First-principles data

| Formula | Case | Method | Remark | Electron affinity [eV] |
|---|---|---|---|---|
| GeSc₂Se₂Te₂ | two-dimensional (2D) nanosheet | PBE | doubtful | 5.79 |
| V2S3Se | sheet, +4% biaxial strain in its plane | HSEsol | doubtful: this k-mesh is coarse for a metal | 6.21 |
| SnSiSSe₃ | two-dimensional (2D) nanosheet | HSE06 | doubtful | 5.44 |
| MnCl₂ | two-dimensional (2D) nanosheet | PBEsol | not the ground state | 4.59 |
| CoCl₂ | two-dimensional (2D) nanosheet, uniaxial strain ε_xx = +4%, x ∥ shortest lattice vector | HSE06 | - | 4.49 |
| ScGe2SbS5 | sheet, +1% biaxial strain in its plane | PBEsol+SOC | doubtful | 5.77 |
| AlGa5Se6 | sheet, +1.5% biaxial strain in its plane | r2SCAN | doubtful | 3.91 |
| ordered MoS₁.₅Se₀.₅ | two-dimensional (2D) nanosheet | PBEsol | - | 4.05 |
| GeI2 | sheet | PBE | - | 3.87 |
| InSe | sheet | r2SCAN+D4+SOC | - | 4.20 |
| In₄Te₂SeS | two-dimensional (2D) nanosheet, uniaxial strain ε_xx = +1.5%, x ∥ shortest lattice vector | PBE | doubtful | 4.35 |
| MoSSe | two-dimensional (2D) nanosheet | r2SCAN | doubtful | 4.59 |